Computed values

When Sr2Zr7O16 (strontium zirconium oxide) (R-3, no. 148) is calculated with r²SCAN, the self-trapping energy of the hole polaron is 0.61 eV and the depth of the in-gap state of the self-trapped hole is 1.77 eV.